Calculated properties

compound	space group	theory	maximum local magnetic moment [μ_B]	saturation magnetization [T]	absolute DOS spin polarization at EF [%]	FM stabilisation energy against the most favourable competing order [meV per magnetic atom]
AgCuRhTiO₄	No. 129	r2SCAN+U	0.41	0.10	100	5
MnNi₃Al₄	No. 166	r2SCAN	3.52	0.00	0.00	-17